Calculated properties

[r²SCAN+rVV10] lanthanum and molybdenum co-doped o-HfO₂ (Pbcn), dopant contents 6.25% La and 3.12% Mo of cation sites, fully relaxed Hf₂₉La₂MoO₆₄ supercell, one special quasi-random structure (remark: not checked against measurements): calculated band gap (counting any defect levels) = 2.58 eV
[r²SCAN+rVV10] the 180° domain wall on (21-30) in wurtzite InN, an IDB* with a kink every 2½ cells, whose step moves those kinks, at +2% biaxial strain across the polar axis (remark: not checked against measurements; one structure has almost no gap; small changes of the gap are unreliable): calculated band gap (of a single domain, on the supercell's k-mesh) = 0.12 eV, calculated band gap (with the walls, on the supercell's k-mesh) = 0.01 eV, valence band edge relative to a single domain's = 0.08 eV, conduction band edge relative to a single domain's = -0.02 eV
[HSE06 on r²SCAN+rVV10 geometries] Zr-doped o-HfO₂ (Pca2₁) at 25% of the cation sites, with the dopants layered in successive adjacent cation planes perpendicular to a, crossing pathway (O through the cation planes, via Pbcm), uniform ferroelectric switching in a Hf₂₄Zr₈O₆₄ supercell at zero stress: calculated band gap (at the transition state) = 5.77 eV
[HSE06 on r²SCAN+rVV10 geometries] wurtzite GaN with Mg on 8.33% of the cation sites and Si on 8.33% of the cation sites, stress-free, one quasi-random Ga40Mg4Si4N48 cell, uniform polarization reversal through the layered hexagonal structure: calculated band gap (at the transition state) = 2.80 eV